Calculated properties

r2SCAN with HSE06 band edges predicts that a Pm_Mg center in MgHf2O5 (Cmcm) has a number of unpaired spins in the +1 charge state (4f electrons not counted) of 0.00, a number of unpaired spins in the 0 charge state (4f electrons not counted) of 1, a number of unpaired spins in the -1 charge state (4f electrons not counted) of 0.00, a number of unpaired spins in the -2 charge state (4f electrons not counted) of 1 and a number of unpaired spins in the -3 charge state (4f electrons not counted) of 0.00.

r2SCAN+rVV10 with HSE06 band edges gives a Tb_Cs center in Cs3Tb2DyS6 (C2/m) (site 4g at 0 0.33 0) (remark: further charges may be stable) a number of unpaired spins in the +2 charge state (4f electrons not counted) of 0.00 and a number of unpaired spins in the +1 charge state (4f electrons not counted) of 1.